DFT results

compound  case  method  remark  electron affinity from the bulk CBM at the positive polar surface [eV]  bulk-referenced electron affinity (negative polarization face) [eV]
freestanding (011)-oriented HfO2 thin film 6 cation layers thick, cut from the ferroelectric orthorhombic Pca2_1 phase  polar axis: c, adsorbates: none  HSE06 on r2SCAN+rVV10 geometries  not checked against measurements; it may have no barrier to the lower form; only metastable; the k-mesh can miss a band edge  0.51  1.91